formula  space group  theory  remark  result
InAuZrTe3  P21/m  SevenNet-l3i5 (machine-learned potential)  doubtful: it relaxed to a cell whose proportions differ from the given one's by over 8%  Voigt–Reuss–Hill shear modulus 11.25 GPa; Young's modulus (Voigt–Reuss–Hill average) 29.00 GPa; polycrystalline Poisson's ratio ν (Hill average) 0.289; polycrystalline longitudinal sound velocity 2.263 km s⁻¹; transverse acoustic velocity vT in polycrystalline form 1.232 km s⁻¹; θD^el 132.7 K
Al2SnSe (aluminum tin selenide)  I-42d, no. 122  DFT-HSE06  -  Voigt–Reuss–Hill shear modulus 27.94 GPa; Young's modulus (Voigt–Reuss–Hill average) 71.10 GPa; elastic tensor component C11 75.80 GPa; elastic tensor component C12 42.73 GPa; elastic tensor component C13 37.96 GPa; elastic tensor component C33 79.63 GPa